Formula  Space group  System  Theory  N(E) within ~0.2 eV of E_F [states/eV per atom]  Mean Fermi speed [10⁵ m/s]  VRH shear modulus G [GPa]  Young's modulus (Voigt–Reuss–Hill average) [GPa]  Second-order elastic constant C11 [GPa]  Second-order elastic constant C12 [GPa]
ZrTe2  P-3m1  at 3 GPa  LDA  0.369  5.762  32.74  81.70  100.5  27.76